Crystal  Space group  System  Theory  Result
ScRhCuSi2  I-4m2  neutral Cu on the Rh site, 25-atom cell, from the pure elements  PBEsol  ΔEf 1.03 eV
pyrite-type RhO2(110) slab  -  6.8 Å film  r²SCAN  electronic density of states near the Fermi level (within about 0.2 eV) 0.657 states/eV per atom